Simulation summary

ZrCuGaAl (Pmmm) by DFT (PBEsol) → volume 15.8 Å³ per atom